We ran DFT-r2SCAN on Pb3MgSnTe5 (R3m, #160) and found that its θD^el is 191.3 K. When In2Ga3AlP6 (P-4m2) is calculated with SG4 (remark: without LO-TO splitting), the highest phonon wavenumber at q = 0 (without LO–TO splitting) is 439 1/cm. We ran DFT-PBEsol on Ta2Ti3CN4 (P3m1, #156) and found that its compression modulus is 292 GPa. We ran r2SCAN+SOC on Hf2GaBi3 (P-4m2, #115) and found that its E_form is -0.19 eV per atom.